r²SCAN+U shifted to the HSE06 gap predicts that Bi2NiSnO6 (space group P21/c) has a photon energy at which the direct absorption coefficient reaches 1 μm⁻¹ of 4.00 eV, a calculated absorption threshold measured from the band-gap energy of 0.20 eV, a photon energy at which the direct absorption coefficient reaches 10 μm⁻¹ of 4.17 eV, an optical absorption coefficient for vertical transitions at a wavelength of 589 nm of 0.00 per μm and an ideal solar cell efficiency η (thickness L = 0.5 μm, direct absorption) of 0.0 %.
r²SCAN+rVV10 shifted to the HSE06 gap gives Pm3Rb4S8Tm (space group R-3m) (remark: 4f levels left out) a photon energy at which the direct absorption coefficient reaches 1 μm⁻¹ of 3.60 eV, a calculated absorption threshold measured from the band-gap energy of 0.49 eV, a photon energy at which the direct absorption coefficient reaches 10 μm⁻¹ of 3.76 eV, an optical absorption coefficient for vertical transitions at a wavelength of 589 nm of 0.00 per μm and an ideal solar cell efficiency η (thickness L = 0.5 μm, direct absorption) of 0.9 %.
r²SCAN+rVV10 shifted to the HSE06 gap predicts that C14H19NO3S (space group P-1) has a photon energy at which the direct absorption coefficient reaches 1 μm⁻¹ of 4.89 eV, a calculated absorption threshold measured from the band-gap energy of 0.00 eV, a photon energy at which the direct absorption coefficient reaches 10 μm⁻¹ of 4.92 eV, an optical absorption coefficient for vertical transitions at a wavelength of 589 nm of 0.00 per μm and an ideal solar cell efficiency η (thickness L = 0.5 μm, direct absorption) of 0.0 %.
r²SCAN+U shifted to the HSE06 gap gives Mg2MnO6W (space group P2_1/c) a photon energy at which the direct absorption coefficient reaches 1 μm⁻¹ of 2.93 eV, a calculated absorption threshold measured from the band-gap energy of 0.17 eV, a photon energy at which the direct absorption coefficient reaches 10 μm⁻¹ of 3.09 eV, an optical absorption coefficient for vertical transitions at a wavelength of 589 nm of 0.00 per μm and an ideal solar cell efficiency η (thickness L = 0.5 μm, direct absorption) of 5.0 %.
r²SCAN+rVV10 shifted to the HSE06 gap gives C14H20Se4 (space group P2_1/c) a photon energy at which the direct absorption coefficient reaches 1 μm⁻¹ of 4.16 eV, a calculated absorption threshold measured from the band-gap energy of 0.05 eV, a photon energy at which the direct absorption coefficient reaches 10 μm⁻¹ of 4.47 eV, an optical absorption coefficient for vertical transitions at a wavelength of 589 nm of 0.00 per μm and an ideal solar cell efficiency η (thickness L = 0.5 μm, direct absorption) of 0.0 %.
r²SCAN+rVV10 shifted to the HSE06 gap predicts that C14H12N4PbS2 (space group Pc) has a photon energy at which the direct absorption coefficient reaches 1 μm⁻¹ of 4.19 eV, a calculated absorption threshold measured from the band-gap energy of 0.16 eV, a photon energy at which the direct absorption coefficient reaches 10 μm⁻¹ of 5.16 eV, an optical absorption coefficient for vertical transitions at a wavelength of 589 nm of 0.00 per μm and an ideal solar cell efficiency η (thickness L = 0.5 μm, direct absorption) of 0.0 %.
r²SCAN+rVV10 shifted to the HSE06 gap predicts that C16H10I2O2 (space group C2/c) has a photon energy at which the direct absorption coefficient reaches 1 μm⁻¹ of 3.39 eV, a calculated absorption threshold measured from the band-gap energy of 0.22 eV, a photon energy at which the direct absorption coefficient reaches 10 μm⁻¹ of 3.89 eV, an optical absorption coefficient for vertical transitions at a wavelength of 589 nm of 0.00 per μm and an ideal solar cell efficiency η (thickness L = 0.5 μm, direct absorption) of 2.0 %.
r²SCAN+rVV10 shifted to the HSE06 gap predicts that Ba2(C2HO4)2(C2O4)·2H2O (space group P2_1/c) has a photon energy at which the direct absorption coefficient reaches 1 μm⁻¹ of 5.63 eV, a calculated absorption threshold measured from the band-gap energy of 1.06 eV, a photon energy at which the direct absorption coefficient reaches 10 μm⁻¹ of 6.27 eV, an optical absorption coefficient for vertical transitions at a wavelength of 589 nm of 0.00 per μm and an ideal solar cell efficiency η (thickness L = 0.5 μm, direct absorption) of 0.0 %.